Relaxed structures from a DFT study of these cases:
- Ge on Ga's site with added H near the interface of Si3N4 on the polar faces of GaN
- Ge on Ga's site near the interface of Si3N4 on the polar faces of GaN

They can include metastable forms and reference structures, such as a clean host or a free molecule. Learned potentials proposed many of the starting structures, and made any amorphous part.

A periodic cell (Ga74GeH22N146Si50, charge +2), relaxed in r2SCAN:
293
Lattice="11.4786 0 0 -0.4415 11.4701 0 -0.2932 -0.2245 23.9293" pbc="T T T"
H 7.196 10.284 0.018
N 10.152 1.227 0.438
N 0.027 6.62 0.548
N 9.179 4.4 0.687
N 6.983 1.961 0.804
N 3.833 2.71 0.838
N 0.755 3.559 0.839
N 6.125 4.975 0.766
N 2.164 8.843 0.819
N 10.53 9.622 0.766
N 4.297 11.084 0.78
N 1.68 0.425 0.859
N 3.051 5.766 0.881
N 8.295 7.345 0.927
N 5.257 8.069 0.892
N 7.402 10.393 1.002
Ga 8.73 2.496 1.227
Ga 0.391 1.673 1.341
Ga 10.126 7.826 1.331
Ga 9.218 10.959 1.276
Ga 6.52 0.266 1.437
Ga 3.375 0.896 1.436
Ga 5.682 3.168 1.398
Ga 10.944 4.869 1.411
Ga 4.748 6.253 1.406
Ga 1.776 7.019 1.356
Ga 0.834 10.164 1.352
Ga 2.575 4.073 1.458
Ga 7.838 5.551 1.454
Ga 6.991 8.604 1.549
Ga 3.911 9.331 1.478
N 0.344 1.725 3.339
N 8.782 2.501 3.26
N 10.96 4.822 3.343
N 10.096 7.831 3.307
N 0.807 10.096 3.339
N 9.207 10.917 3.273
N 6.528 0.187 3.4
N 3.476 0.938 3.395
N 5.642 3.252 3.369
N 2.56 3.987 3.412
N 7.867 5.539 3.383
N 4.807 6.306 3.387
N 1.685 7.074 3.355
N 3.902 9.353 3.405
N 6.994 8.6 3.462
Ga 1.686 0.422 3.923
Ga 10.062 1.218 3.937
Ga 7 1.989 3.939
Ga 10.52 9.633 3.933
Ga 3.893 2.722 4.016
Ga 0.792 3.498 3.974
Ga 9.202 4.257 3.967
Ga 6.094 5.018 4.009
Ga 3.018 5.792 3.964
Ga -0.06 6.591 4.003
Ga 8.341 7.323 4.001
Ga 5.22 8.072 4.042
Ga 2.118 8.845 3.999
Ga 7.446 10.414 3.983
Ga 4.34 11.145 4.038
N 1.698 0.408 5.916
N 10.047 1.192 5.918
N 6.995 1.981 5.926
N 9.211 4.264 5.936
N 3.012 5.783 5.949
N 10.519 9.634 5.917
N 3.886 2.729 5.984
N 0.79 3.473 5.961
N 6.109 5.02 5.961
N -0.076 6.57 5.973
N 8.336 7.334 5.96
N 5.217 8.083 5.986
N 2.126 8.854 5.965
N 7.445 10.4 5.955
N 4.34 11.147 5.993
Ga 0.347 1.651 6.45
Ga 6.554 0.203 6.579
Ga 3.442 0.946 6.596
Ga 8.746 2.486 6.561
Ga 5.661 3.234 6.582
Ga 2.56 4.006 6.577
Ga 10.973 4.77 6.571
Ga 7.875 5.541 6.55
Ga 4.78 6.287 6.579
Ga 1.711 7.067 6.577
Ga 10.091 7.87 6.559
Ga 6.99 8.613 6.558
Ga 3.891 9.361 6.594
Ga 0.801 10.118 6.564
Ga 9.202 10.887 6.563
H 0.985 2.355 8.433
N 0.396 1.524 8.471
N 8.766 2.497 8.527
N 5.653 3.23 8.543
N 10.971 4.841 8.547
N 7.882 5.568 8.496
N 4.802 6.29 8.535
N 1.716 7.072 8.532
N 6.993 8.633 8.511
N 3.879 9.356 8.542
N 6.562 0.193 8.551
N 3.433 0.945 8.567
N 2.563 4.013 8.569
N 10.099 7.977 8.563
N 0.76 10.079 8.596
N 9.263 10.886 8.581
Ga 9.188 4.306 9.141
Ga -0.062 6.662 9.145
Ga 8.298 7.353 9.126
Ga 5.231 8.087 9.136
Ga 10.067 1.253 9.2
Ga 6.986 1.98 9.188
Ga 3.896 2.729 9.234
Ga 6.127 5.009 9.16
Ga 3.058 5.828 9.199
Ga 2.154 8.821 9.232
Ga 7.428 10.39 9.193
Ga 4.332 11.134 9.173
Ga 1.753 0.347 9.298
Ge 10.535 9.682 9.273
Ga 0.892 3.936 9.449
N 8.337 7.375 11.031
N 10.072 1.255 11.123
N 9.192 4.348 11.057
N 6.136 4.98 11.109
N 3.005 5.799 11.142
N -0.061 6.637 11.058
N 5.245 8.048 11.069
N 4.275 11.094 11.106
N 1.705 0.411 11.243
N 6.996 1.965 11.151
N 3.888 2.75 11.18
N 2.151 8.826 11.176
N 10.541 9.732 11.219
N 7.425 10.4 11.15
N 0.822 3.568 11.305
Ga 6.467 0.166 11.724
Ga 8.766 2.576 11.712
Ga 10.914 4.9 11.724
Ga 7.854 5.625 11.734
Ga 4.803 6.256 11.717
Ga 10.075 7.883 11.733
Ga 6.992 8.59 11.709
Ga 0.356 1.704 11.849
Ga 5.666 3.213 11.791
Ga 1.68 7.047 11.835
Ga 3.942 9.284 11.764
Ga 3.483 0.954 11.881
Ga 9.099 11.023 11.878
Ga 2.641 4.06 11.977
Ga 0.961 10.095 12.028
H 3.637 1.074 13.444
H 0.242 1.522 13.381
N 6.111 0.021 13.552
N 8.956 2.962 13.553
N 10.785 5.221 13.619
N 8.087 5.792 13.638
N 5.025 6.109 13.603
N 10.002 7.849 13.618
N 6.986 8.296 13.589
N 1.402 7.13 13.74
N 4.061 8.691 13.739
N 2.967 4.295 13.819
N 9.047 -0.013 13.911
N 5.589 3.132 13.873
N 1.555 9.813 13.945
H -0.02 4.555 14.044
H 6.564 3.385 14.083
Si 9.141 4.584 14.111
H 4.263 9.624 14.133
Si 8.403 7.44 14.158
Si 5.501 7.619 14.204
Si -0.217 6.86 14.283
Si 4.574 4.659 14.379
H 0.461 2.666 14.464
Si 2.389 8.336 14.49
H 9.344 10.965 14.476
Si 5.643 1.341 14.617
Si 6.974 11.166 14.616
Si 8.859 1.72 14.716
N 0.555 3.42 15.146
N 7.292 1.367 15.288
Si 2.182 3.914 15.286
Si 0.895 10.603 15.251
N 1.529 0.809 15.498
N 10.672 10.648 15.672
N 3.376 2.744 15.849
N 9.197 4.321 15.768
N 4.673 0.469 15.903
N 10.119 1.839 15.899
N 5.699 7.653 15.907
N 8.476 7.868 15.855
N 6.598 10.173 15.924
N -0.385 6.801 16.019
N 4.722 4.837 16.1
Si 10.622 3.464 16.185
N 2.811 8.044 16.165
Si -0.09 0.804 16.29
Si 3.028 1.182 16.279
H 9.032 5.101 16.393
N 1.96 5.266 16.401
Si 7.044 8.59 16.452
Si 9.805 7.588 16.91
Si 4.38 7.929 16.907
N 1.29 10.021 16.882
Si 5.282 10.866 16.928
Si 4.546 3.344 16.994
H 6.449 2.081 17.092
Si 3.452 5.397 17.215
Si 0.506 5.758 17.163
Si -0.362 10.194 17.298
N 4.25 9.581 17.524
N 11.084 4.214 17.618
Si 2.513 9.171 17.608
N 5.702 2.364 17.729
H 6.814 6.04 17.841
N 2.596 1.352 17.923
N 10.303 8.917 17.944
N -0.136 0.313 18.002
N 9.399 6.43 18.09
N 4.068 6.703 18.106
N 6.857 0.12 18.175
N 3.496 4.002 18.201
N 7.089 8.766 18.157
H 2.065 0.605 18.345
N 0.607 6.752 18.592
H 8.733 2.142 18.682
Si 7.928 5.987 18.802
Si 2.674 2.728 18.94
Si 7.377 10.36 18.888
N 9.653 2.204 19.111
Si 10.067 3.885 19.06
Si 5.913 1.271 19.163
N 8.361 4.422 19.343
N 2.109 8.852 19.335
Si 10.367 0.683 19.418
Si 10.569 6.511 19.379
N 8.984 10.672 19.503
Si 6.506 8.122 19.726
Si 10.113 9.296 19.651
Si 4.281 6.276 19.835
Si 1.609 7.269 19.947
N 4.981 -0.074 19.956
N 1.304 3.025 19.969
N 3.824 2.292 20.115
N 10.935 4.977 20.081
N 5.431 4.898 20.172
N 2.569 5.86 20.274
N 7.501 6.858 20.253
N 9.9 7.769 20.322
N 4.898 7.922 20.277
N 6.645 9.751 20.322
N 6.407 2.468 20.378
Si 7.118 4.034 20.442
N 2.144 0.318 20.505
Si 1.133 4.652 20.617
N -0.025 9.886 20.604
Si 1.719 10.063 20.587
Si 3.778 0.734 20.797
Si 4.899 3.363 20.758
Si 4.783 9.73 20.808
N 10.99 0.935 21.133
Si 1.132 1.594 21.054
H -0.385 10.699 21.121
Si 8.696 7.372 21.475
H 0.166 8.232 21.528
N 0.707 7.367 21.568
N 3.138 9.872 21.68
Si 7.263 10.093 21.921
N 8.361 0.287 22.139
N 7.362 4.301 22.18
N 0.779 4.826 22.328
N 8.21 8.746 22.33
N 4.513 3.635 22.416
N 9.547 6.025 22.368
N 5.532 10.142 22.411
H 7.553 0.837 22.455
N 4.076 0.935 22.476
Si 9.8 1.259 22.485
N 1.672 2.293 22.542
N 10.118 3.033 22.521
H 5.49 6.123 22.572
Si -0.162 6.233 22.645
Si 8.968 4.396 22.835
Si 5.783 4.722 22.94
Si 3.425 2.403 23.042
Si 0.378 3.348 23.04
Si 4.05 10.822 22.955
H 1.935 8.606 23.725
H 10.156 9.369 23.673
H 7.945 7.272 23.844
H 5.004 7.896 23.801

A periodic cell (Ga74GeH22N146Si50, charge +2), relaxed in r2SCAN:
293
Lattice="11.4786 0 0 -0.4415 11.4701 0 -0.2932 -0.2245 23.9293" pbc="T T T"
H 7.185 10.298 0.017
N 10.155 1.24 0.431
N 0.032 6.629 0.534
N 9.183 4.409 0.687
N 6.99 1.972 0.805
N 3.84 2.722 0.831
N 0.76 3.577 0.831
N 6.13 4.985 0.761
N 10.542 9.641 0.809
N 4.307 11.098 0.772
N 3.065 5.771 0.859
N 8.294 7.354 0.915
N 5.271 8.076 0.88
N 2.161 8.863 0.86
N 1.678 0.435 0.961
N 7.402 10.404 0.999
Ga 8.734 2.51 1.238
Ga 0.376 1.708 1.338
Ga 1.782 7.012 1.33
Ga 10.124 7.822 1.303
Ga 9.209 10.989 1.268
Ga 6.528 0.282 1.442
Ga 3.405 0.916 1.429
Ga 5.69 3.182 1.398
Ga 10.946 4.88 1.411
Ga 4.757 6.262 1.402
Ga 0.837 10.177 1.412
Ga 2.581 4.083 1.455
Ga 7.841 5.56 1.452
Ga 3.939 9.343 1.457
Ga 7.001 8.616 1.552
N 0.323 1.783 3.32
N 8.79 2.512 3.271
N 10.96 4.844 3.34
N 1.687 7.058 3.325
N 10.093 7.827 3.28
N 9.193 10.961 3.265
N 6.53 0.205 3.403
N 3.51 0.968 3.385
N 5.656 3.271 3.367
N 2.567 3.996 3.406
N 7.871 5.552 3.38
N 4.814 6.322 3.381
N 3.942 9.37 3.382
N 7.011 8.617 3.464
N 0.813 10.123 3.495
Ga 1.702 0.561 3.857
Ga 2.204 8.785 3.928
Ga 10.429 9.625 3.87
Ga 10.077 1.249 3.982
Ga 7.009 2.006 3.951
Ga 3.914 2.75 4.028
Ga 0.794 3.536 3.997
Ga 9.206 4.271 3.977
Ga 6.102 5.034 4.015
Ga 3.031 5.792 3.973
Ga -0.059 6.605 4.005
Ga 8.343 7.326 4.012
Ga 7.44 10.437 4
Ga 4.349 11.164 4.049
Ga 5.244 8.079 4.051
Ga 0.822 10.159 5.817
N 1.696 0.514 5.894
N 7.005 1.991 5.931
N 9.213 4.277 5.935
N 3.017 5.808 5.945
N 2.166 8.844 5.911
N 10.482 9.64 5.875
N 10.093 1.22 5.963
N 3.9 2.745 5.983
N 0.804 3.518 5.958
N 6.113 5.039 5.962
N -0.071 6.598 5.968
N 8.349 7.351 5.967
N 5.225 8.102 5.99
N 7.457 10.42 5.967
N 4.337 11.162 5.998
Ga 6.556 0.218 6.596
Ga 3.448 0.969 6.619
Ga 0.374 1.741 6.62
Ga 8.757 2.497 6.584
Ga 5.673 3.249 6.591
Ga 2.575 4.026 6.601
Ga 10.973 4.793 6.59
Ga 7.881 5.552 6.561
Ga 4.782 6.302 6.597
Ga 1.71 7.08 6.59
Ga 10.103 7.885 6.588
Ga 7 8.628 6.574
Ga 3.9 9.38 6.611
Ga 9.215 10.918 6.593
H 0.692 10.172 7.863
N 8.762 2.486 8.54
N 5.665 3.238 8.543
N 10.985 4.81 8.544
N 7.884 5.571 8.499
N 4.785 6.293 8.545
N 1.714 7.099 8.534
N 6.989 8.632 8.521
N 6.546 0.195 8.561
N 3.425 0.958 8.581
N 0.388 1.73 8.601
N 2.572 4.019 8.56
N 10.118 7.976 8.585
N 3.87 9.364 8.551
N 9.254 10.871 8.602
N 0.747 10.141 8.874
Ga 9.202 4.301 9.137
Ga 8.302 7.349 9.134
Ga 5.224 8.081 9.149
Ga 10.092 1.249 9.222
Ga 6.988 1.984 9.198
Ga 3.899 2.756 9.225
Ga 6.124 5.019 9.164
Ga 3.018 5.793 9.206
Ga -0.04 6.598 9.16
Ga 7.41 10.393 9.208
Ga 4.311 11.145 9.193
Ga 0.83 3.532 9.253
Ga 2.18 8.807 9.294
Ga 1.715 0.529 9.375
Ge 10.466 9.665 9.374
N 8.337 7.374 11.037
N 10.058 1.238 11.15
N 9.196 4.342 11.054
N 6.136 4.985 11.109
N 3.002 5.8 11.146
N -0.056 6.634 11.066
N 5.24 8.05 11.078
N 4.264 11.096 11.123
N 6.989 1.963 11.158
N 3.892 2.753 11.176
N 0.823 3.524 11.246
N 2.156 8.822 11.218
N 7.417 10.395 11.162
N 1.707 0.439 11.321
N 10.516 9.724 11.281
Ga 6.463 0.165 11.729
Ga 8.764 2.573 11.711
Ga 10.956 4.862 11.673
Ga 7.861 5.617 11.732
Ga 4.794 6.252 11.717
Ga 6.99 8.583 11.719
Ga 5.664 3.219 11.791
Ga 10.077 7.856 11.756
Ga 3.947 9.287 11.794
Ga 3.495 0.974 11.906
Ga 0.334 1.727 11.9
Ga 2.604 4.05 11.94
Ga 1.68 7.034 11.851
Ga 9.079 11.026 11.919
Ga 0.966 10.106 12.055
H 0.17 1.518 13.425
H 3.737 1.116 13.473
N 6.106 0 13.555
N 8.947 2.955 13.554
N 10.794 5.204 13.594
N 8.088 5.782 13.636
N 5.015 6.103 13.604
N 10.002 7.832 13.636
N 6.984 8.284 13.597
N 2.954 4.277 13.802
N 1.404 7.122 13.754
N 4.063 8.686 13.757
N 9.036 -0.019 13.93
N 5.585 3.133 13.869
H -0.015 4.539 14.022
N 1.56 9.81 13.961
H 6.557 3.385 14.089
Si 9.15 4.576 14.096
Si 8.401 7.425 14.163
Si 5.499 7.607 14.21
H 4.267 9.616 14.159
Si -0.216 6.837 14.284
Si 4.56 4.649 14.366
H 0.451 2.659 14.466
Si 2.387 8.329 14.499
H 9.335 10.962 14.496
Si 5.612 1.331 14.598
Si 6.964 11.166 14.626
Si 8.842 1.721 14.721
N 0.553 3.408 15.155
N 7.27 1.366 15.284
Si 2.178 3.906 15.276
Si 0.894 10.6 15.26
N 1.525 0.807 15.501
N 10.669 10.645 15.676
N 3.375 2.737 15.848
N 9.203 4.325 15.758
N 4.663 0.456 15.906
N 10.105 1.837 15.908
N 5.697 7.645 15.914
N 8.473 7.86 15.861
N 6.592 10.168 15.93
N -0.387 6.789 16.022
N 4.715 4.832 16.091
Si 10.618 3.461 16.184
N 2.807 8.041 16.176
Si -0.097 0.805 16.288
Si 3.025 1.176 16.282
H 9.034 5.108 16.377
N 1.958 5.258 16.399
Si 7.042 8.584 16.453
Si 9.806 7.583 16.909
Si 4.38 7.925 16.912
N 1.288 10.023 16.892
Si 5.276 10.861 16.928
Si 4.544 3.34 16.987
H 6.437 2.066 17.077
Si 3.451 5.392 17.209
Si 0.506 5.75 17.162
Si -0.365 10.194 17.301
N 4.25 9.576 17.533
N 11.08 4.209 17.621
Si 2.512 9.169 17.61
N 5.701 2.358 17.725
H 6.811 6.043 17.846
N 2.594 1.348 17.927
N 10.304 8.914 17.945
N -0.14 0.313 18.004
N 9.399 6.43 18.093
N 4.067 6.696 18.107
N 6.859 0.116 18.176
N 3.499 3.999 18.2
N 7.09 8.763 18.16
H 2.052 0.605 18.342
N 0.608 6.748 18.592
H 8.738 2.139 18.666
Si 7.928 5.987 18.802
Si 2.673 2.727 18.936
Si 7.378 10.357 18.885
N 9.646 2.203 19.121
Si 10.065 3.884 19.059
Si 5.92 1.27 19.156
N 8.359 4.422 19.342
N 2.111 8.85 19.339
Si 10.363 0.682 19.416
Si 10.569 6.509 19.377
N 8.984 10.669 19.507
Si 6.506 8.121 19.725
Si 10.115 9.294 19.651
Si 4.281 6.274 19.831
Si 1.611 7.267 19.943
N 4.983 -0.071 19.956
N 1.302 3.024 19.968
N 3.814 2.297 20.122
N 10.933 4.976 20.082
N 5.434 4.9 20.172
N 2.569 5.857 20.274
N 7.502 6.858 20.256
N 9.904 7.768 20.323
N 4.898 7.921 20.278
N 6.646 9.75 20.322
N 6.404 2.469 20.375
Si 7.118 4.033 20.438
N 2.145 0.316 20.509
Si 1.134 4.653 20.609
N -0.024 9.886 20.607
Si 1.72 10.062 20.587
Si 3.778 0.738 20.793
Si 4.898 3.366 20.752
Si 4.787 9.73 20.804
N 10.99 0.936 21.133
Si 1.132 1.595 21.051
H -0.385 10.701 21.12
Si 8.697 7.374 21.473
H 0.168 8.233 21.523
N 0.71 7.369 21.566
N 3.141 9.874 21.683
Si 7.269 10.094 21.917
N 8.364 0.289 22.141
N 7.363 4.301 22.178
N 0.784 4.829 22.321
N 8.216 8.748 22.334
N 4.516 3.641 22.412
N 9.548 6.027 22.367
N 5.538 10.144 22.41
H 7.555 0.835 22.462
N 4.076 0.94 22.474
Si 9.8 1.267 22.475
N 1.668 2.286 22.548
N 10.119 3.039 22.518
H 5.496 6.129 22.566
Si -0.161 6.233 22.631
Si 8.968 4.4 22.832
Si 5.786 4.728 22.933
Si 4.059 10.829 22.946
Si 3.429 2.412 23.034
Si 0.379 3.354 23.033
H 10.222 9.412 23.713
H 7.931 7.285 23.833
H 5.031 7.898 23.789
H 1.898 8.662 23.764

A periodic cell (Ga74GeH22N146Si50, charge +2), relaxed in r2SCAN:
293
Lattice="11.4786 0 0 -0.4415 11.4701 0 -0.2932 -0.2245 23.9293" pbc="T T T"
H 7.289 10.332 0.037
N 10.159 1.244 0.454
N 0.035 6.634 0.543
N 9.185 4.417 0.684
N 1.692 0.44 0.831
N 6.985 1.984 0.786
N 3.837 2.722 0.839
N 0.764 3.578 0.833
N 6.129 4.992 0.763
N 2.171 8.858 0.818
N 10.533 9.646 0.798
N 4.298 11.097 0.779
N 3.054 5.785 0.873
N 8.301 7.355 0.911
N 5.255 8.085 0.877
N 7.423 10.419 1.035
Ga 8.73 2.522 1.21
Ga 0.417 1.695 1.324
Ga 10.131 7.83 1.311
Ga 0.855 10.189 1.346
Ga 9.234 10.993 1.312
Ga 6.511 0.293 1.409
Ga 3.377 0.912 1.443
Ga 5.684 3.187 1.395
Ga 10.952 4.882 1.411
Ga 4.751 6.268 1.401
Ga 1.781 7.036 1.357
Ga 2.583 4.092 1.456
Ga 7.841 5.564 1.451
Ga 6.991 8.608 1.516
Ga 3.916 9.345 1.482
N 8.775 2.539 3.24
N 0.38 1.761 3.312
N 10.967 4.837 3.341
N 10.101 7.829 3.288
N 0.837 10.131 3.337
N 6.503 0.222 3.372
N 3.466 0.959 3.403
N 5.65 3.271 3.365
N 2.574 4.012 3.406
N 7.87 5.563 3.379
N 4.812 6.321 3.38
N 1.69 7.099 3.356
N 6.988 8.596 3.432
N 3.91 9.371 3.41
N 9.214 10.947 3.37
Ga 10.106 1.335 3.89
Ga 7.003 2.011 3.939
Ga 10.579 9.599 3.877
Ga 7.365 10.411 3.904
Ga 1.683 0.459 3.969
Ga 3.9 2.744 4.02
Ga 0.814 3.528 3.989
Ga 9.206 4.29 3.973
Ga 6.097 5.037 4.012
Ga 3.025 5.813 3.972
Ga -0.048 6.599 4.011
Ga 8.346 7.34 4.001
Ga 5.218 8.079 4.046
Ga 2.131 8.864 4.014
Ga 4.327 11.168 4.046
N 10.106 1.291 5.896
N 7.01 1.991 5.922
N 9.214 4.285 5.932
N 3.021 5.813 5.945
N 10.543 9.64 5.893
N 7.411 10.412 5.903
Ga 9.199 10.956 5.904
N 1.681 0.458 5.963
N 3.901 2.747 5.978
N 0.811 3.52 5.953
N 6.117 5.039 5.96
N -0.073 6.6 5.974
N 8.348 7.36 5.961
N 5.227 8.103 5.988
N 2.122 8.888 5.979
N 4.343 11.166 5.997
Ga 6.552 0.227 6.595
Ga 3.448 0.973 6.617
Ga 0.394 1.747 6.618
Ga 8.75 2.512 6.58
Ga 5.672 3.251 6.587
Ga 2.582 4.032 6.597
Ga 10.979 4.794 6.587
Ga 7.882 5.558 6.559
Ga 4.784 6.302 6.595
Ga 1.717 7.088 6.592
Ga 10.099 7.887 6.59
Ga 6.999 8.623 6.571
Ga 3.896 9.379 6.607
Ga 0.807 10.161 6.603
H 9.337 10.677 7.846
N 8.772 2.48 8.536
N 5.676 3.232 8.54
N 10.993 4.796 8.541
N 7.895 5.574 8.499
N 4.795 6.286 8.543
N 1.724 7.088 8.537
N 7.002 8.633 8.518
N 3.889 9.361 8.549
N 6.567 0.188 8.56
N 3.439 0.955 8.576
N 0.39 1.726 8.593
N 2.583 4.015 8.557
N 10.133 7.968 8.59
N 0.761 10.129 8.628
N 9.272 10.842 8.844
Ga 9.21 4.303 9.137
Ga 8.319 7.352 9.142
Ga 5.227 8.073 9.146
Ga 6.996 1.979 9.202
Ga 3.904 2.749 9.223
Ga 6.133 5.014 9.164
Ga 3.026 5.792 9.206
Ga -0.026 6.58 9.155
Ga 2.163 8.835 9.243
Ga 4.318 11.142 9.189
Ga 1.712 0.461 9.308
Ga 10.114 1.288 9.252
Ga 0.846 3.523 9.252
Ga 7.374 10.368 9.266
Ge 10.614 9.618 9.397
N 8.348 7.372 11.043
N 9.204 4.335 11.054
N 6.146 4.978 11.11
N 3.012 5.795 11.146
N -0.049 6.621 11.063
N 5.253 8.041 11.076
N 4.28 11.09 11.118
N 10.069 1.238 11.168
N 6.999 1.957 11.161
N 3.9 2.748 11.172
N 0.835 3.516 11.244
N 2.16 8.822 11.186
N 7.419 10.387 11.2
N 1.71 0.413 11.268
N 10.571 9.704 11.297
Ga 6.463 0.166 11.748
Ga 8.77 2.57 11.723
Ga 10.968 4.851 11.675
Ga 7.87 5.611 11.734
Ga 4.803 6.245 11.718
Ga 6.995 8.571 11.734
Ga 5.668 3.212 11.792
Ga 1.689 7.037 11.837
Ga 10.091 7.842 11.763
Ga 3.95 9.277 11.772
Ga 3.488 0.962 11.882
Ga 0.363 1.709 11.887
Ga 2.615 4.046 11.94
Ga 9.1 11.016 11.923
Ga 0.988 10.099 12.055
H 3.68 1.089 13.449
H 0.23 1.495 13.415
N 6.107 0.01 13.57
N 8.956 2.952 13.562
N 10.803 5.201 13.595
N 8.095 5.777 13.639
N 5.025 6.098 13.606
N 10.006 7.827 13.64
N 6.99 8.277 13.607
N 1.409 7.126 13.745
N 4.069 8.68 13.748
N 2.961 4.276 13.804
N 9.045 -0.023 13.936
N 5.59 3.126 13.875
H -0.006 4.536 14.025
N 1.572 9.811 13.961
H 6.563 3.383 14.09
Si 9.16 4.574 14.1
H 4.273 9.613 14.142
Si 8.407 7.419 14.17
Si 5.502 7.603 14.213
Si -0.207 6.836 14.284
Si 4.565 4.646 14.37
H 0.461 2.654 14.468
Si 2.395 8.328 14.496
H 9.342 10.958 14.506
Si 5.633 1.337 14.621
Si 6.972 11.165 14.633
Si 8.856 1.718 14.728
N 0.561 3.405 15.155
N 7.286 1.365 15.298
Si 2.186 3.905 15.278
Si 0.902 10.599 15.261
N 1.534 0.804 15.508
N 10.677 10.645 15.677
N 9.213 4.323 15.762
N 4.673 0.462 15.916
N 10.117 1.835 15.913
N 3.382 2.738 15.851
N 5.701 7.644 15.917
N 8.477 7.856 15.866
N 6.599 10.166 15.936
N -0.38 6.787 16.024
N 4.72 4.833 16.095
Si 10.628 3.459 16.187
N 2.814 8.04 16.174
Si -0.087 0.802 16.293
Si 3.032 1.177 16.287
H 9.045 5.106 16.382
N 1.963 5.257 16.399
Si 7.046 8.582 16.457
Si 9.813 7.581 16.912
Si 4.383 7.924 16.914
N 1.294 10.019 16.892
Si 5.282 10.86 16.935
Si 4.55 3.342 16.993
H 6.448 2.074 17.09
Si 3.455 5.393 17.211
Si 0.512 5.75 17.165
Si -0.359 10.191 17.302
N 4.254 9.575 17.536
N 11.088 4.208 17.624
Si 2.517 9.167 17.612
N 5.707 2.363 17.732
H 6.816 6.043 17.849
N 2.599 1.351 17.931
N 10.308 8.913 17.946
N -0.133 0.31 18.008
N 9.404 6.428 18.096
N 4.07 6.697 18.11
N 6.862 0.116 18.181
N 3.502 4 18.203
N 7.093 8.763 18.164
H 2.057 0.608 18.346
N 0.612 6.747 18.596
H 8.743 2.138 18.669
Si 7.932 5.987 18.805
Si 2.677 2.729 18.94
Si 7.38 10.357 18.89
N 9.652 2.202 19.121
Si 10.069 3.884 19.062
Si 5.921 1.27 19.163
N 8.363 4.422 19.345
N 2.114 8.851 19.342
Si 10.368 0.681 19.419
Si 10.573 6.509 19.381
N 8.986 10.669 19.509
Si 6.508 8.12 19.729
Si 10.118 9.295 19.652
Si 4.284 6.274 19.835
Si 1.614 7.268 19.948
N 4.984 -0.071 19.96
N 1.304 3.026 19.969
N 3.82 2.297 20.123
N 10.936 4.976 20.085
N 5.436 4.899 20.176
N 2.572 5.858 20.278
N 7.505 6.859 20.259
N 9.906 7.77 20.325
N 4.9 7.921 20.282
N 6.646 9.75 20.327
N 6.408 2.468 20.382
Si 7.121 4.033 20.441
N 2.147 0.318 20.512
Si 1.136 4.654 20.613
N -0.022 9.887 20.607
Si 1.722 10.064 20.589
Si 3.781 0.739 20.798
Si 4.902 3.364 20.76
Si 4.786 9.731 20.81
N 10.993 0.937 21.138
Si 1.136 1.597 21.055
H -0.382 10.7 21.124
Si 8.7 7.376 21.475
H 0.172 8.237 21.526
N 0.713 7.373 21.569
N 3.141 9.872 21.685
Si 7.263 10.093 21.922
N 8.367 0.286 22.151
N 7.367 4.305 22.18
N 0.784 4.833 22.325
N 8.215 8.75 22.338
N 4.518 3.64 22.418
N 9.553 6.031 22.369
N 5.535 10.145 22.418
H 7.557 0.841 22.454
N 4.08 0.941 22.477
Si 9.806 1.264 22.481
N 1.676 2.3 22.542
N 10.121 3.036 22.525
H 5.496 6.132 22.566
Si -0.155 6.24 22.64
Si 8.972 4.405 22.831
Si 5.787 4.731 22.935
Si 3.429 2.409 23.042
Si 0.384 3.358 23.036
Si 4.05 10.826 22.953
H 1.945 8.62 23.725
H 10.145 9.415 23.705
H 7.953 7.274 23.827
H 4.986 7.913 23.785
